BaCaSb [P4/nmm, tetragonal] by LDA -> formation energy per atom -0.97 eV per atom
CrSbSe [P2_13, cubic] by PBEsol -> maximum spin magnetic moment on a single atom 2.893 μ_B, polycrystalline Poisson's ratio ν (Hill average) 0.265, longitudinal acoustic velocity (polycrystalline average) 4.705 km/s, transverse wave speed cT in a polycrystalline solid 2.662 km/s, ΘD (elastic) 321.2 K